formula & space group & theory & remark & mixing energy relative to SiO$_{2}$ and GeO$_{2}$ in the C2/c structure [meV atom⁻¹] \\
\hline
triclinic SiGe$_{7}$O$_{16}$ & No. 1 & hybrid DFT (HSE06) & doubtful: it includes the strain energy of another functional's geometry & 2.781 \\